r²SCAN+rVV10 predicts that a free-standing (111) film of 6 cation layers cut from polar orthorhombic (Pca21) ZrO2 (polar axis c, with 1 × (OH⁻ added on the positive face and H⁺ added on the negative face), doped with 1 La for Zr and 1 interstitial H per 46 Å² cell, dopants in the outermost cation layer at the polarization's positive face) (remark: not checked against measurements) has a solution energy (taking up hexagonal La2O3 and H2O and giving off monoclinic ZrO2) of -2.079 eV per La.